DFT results

When the reaction Ge2H6(g) → GeH3* + GeH3* (dissociative adsorption; the two halves go to facing atoms of two dimer rows) at whichever two nearby dimer atoms give the lowest path (bare Si and bare Si) on biaxially strained (−1.5%) clean Si(001)-(2×1) (2.29 nm² cell) is calculated with transition-state theory on HSE06-D3(BJ)//r2SCAN+rVV10 (remark: r2SCAN+rVV10 missed its lab check on barriers; a state with two lone dangling bonds may have a lower, spin-polarized form), the lg(k/s⁻¹), adsorbed state → TS, at 800 °C is 10.0 and the lg(k/s⁻¹), adsorbed state → TS, at 1000 °C is 10.4.
We ran transition-state theory on ωB97M-V//r2SCAN+rVV10 on the reaction HfCl4 → HfCl3* + Cl* (dissociative adsorption) on bare α-quartz SiO2(0001), closed by siloxane bridges (1.44 nm² cell) (remark: r2SCAN+rVV10 missed its lab check on barriers; a lower path may exist; may be largely strain; the saddle may be that of another motion) and found that its lg(k/s⁻¹), adsorbed state → TS, at 300 °C is -23.0 and its lg(k/s⁻¹), adsorbed state → TS, at 400 °C is -17.8.
When the reaction N-H* + Zr(NMe2)4 → N-Zr(NMe2)3* + HNMe2 (first ligand exchange) on beta-Si₃N₄ (0001) surface, 6.0 NH₂/nm² + 6.0 NH/nm² (1.50 nm² cell) is calculated with transition-state theory on HSE06-D3(BJ)//r2SCAN+rVV10 (remark: r2SCAN+rVV10 missed its lab check on barriers), the lg(k/s⁻¹), adsorbed state → TS, at 100 °C is 4.6, the lg(k/s⁻¹), adsorbed state → TS, at 200 °C is 6.3, the lg(k/s⁻¹), adsorbed state → TS, at 300 °C is 7.4 and the lg(k/s⁻¹), adsorbed state → TS, at 400 °C is 8.2.
When the reaction Ge2H6(g) → Ge2H5* + H* (dissociative adsorption; Ge2H5 goes to the Ge atom and H to the Si atom) at neighbouring atoms of two dimers in one row (bare Si and bare Ge) on clean Si(001)-2x1 (2.36 nm² cell) is calculated with transition-state theory on rev-vdW-DF2//r2SCAN+rVV10 (remark: r2SCAN+rVV10 missed its lab check on barriers), the lg(k/s⁻¹), adsorbed state → TS, at 800 °C is 10.4 and the lg(k/s⁻¹), adsorbed state → TS, at 1000 °C is 10.6.
We ran transition-state theory on r2SCAN+rVV10 on the reaction O-H* + SiMe3Cl → O-SiMe3* + HCl (first ligand exchange) on hydroxylated m-HfO₂(1̄11) with 2.3 terminal and 2.3 bridging OH groups per nm² (1.31 nm² cell) (remark: this method missed its lab check on barriers; a lower path may exist; the saddle may be that of another motion) and found that its base-10 logarithm of the rate constant (s⁻¹) at 100 °C, with an intermediate as the initial state is -0.9, its base-10 logarithm of the rate constant (s⁻¹) at 200 °C, with an intermediate as the initial state is 2.0, its base-10 logarithm of the rate constant (s⁻¹) at 300 °C, with an intermediate as the initial state is 3.9 and its base-10 logarithm of the rate constant (s⁻¹) at 400 °C, with an intermediate as the initial state is 5.3.
We ran transition-state theory on RPBE//r2SCAN+rVV10 on the reaction F* + H* → HF(g) (recombinative desorption) at an atom of a step's edge and the lower terrace's nearest (C-F and Si-H) on H-precovered 4H-SiC(0001) surface with bilayer steps, bare only where the reaction needs open sites (2.62 nm² cell) (remark: r2SCAN+rVV10 missed its lab check on barriers) and found that its log10 of k in 1/s for the activated step at a temperature of 1100 °C is 5.6, its log10 of k in 1/s for the activated step at a temperature of 1350 °C is 6.9 and its log10 of k in 1/s for the activated step at a temperature of 1600 °C is 7.9.
When the reaction Pb (adatom) + Ge (top layer) → Pb (top layer) + Ge (adatom) (an adatom's exchange into the top layer) on clean Ge-terminated Si(001)-(2×1) (2.36 nm² cell) is calculated with transition-state theory on HSE06-D3(BJ)//r2SCAN+rVV10 (remark: not checked against measurements; a spin crossing wasn't calculated; a structure isn't fully relaxed; its electronic state is in doubt), the log10 of k in 1/s for the activated step at a temperature of 400 °C is 2.0, the log10 of k in 1/s for the activated step at a temperature of 600 °C is 4.6, the log10 of k in 1/s for the activated step at a temperature of 800 °C is 6.2 and the log10 of k in 1/s for the activated step at a temperature of 1000 °C is 7.3.
We ran transition-state theory on r2SCAN+rVV10 on the reaction N-H* + ZrCp(NMe2)3 → N-Zr(C5H5)(NMe2)2* + HNMe2 (first ligand exchange) on AlN(101̄0) passivated with NH₂ on Al and H on N, one on each top-layer atom (0.93 nm² cell) (remark: this method missed its lab check on barriers) and found that its lg(k/s⁻¹), adsorbed state → TS, at 100 °C is 1.0, its lg(k/s⁻¹), adsorbed state → TS, at 200 °C is 3.4, its lg(k/s⁻¹), adsorbed state → TS, at 300 °C is 4.9 and its lg(k/s⁻¹), adsorbed state → TS, at 400 °C is 6.0.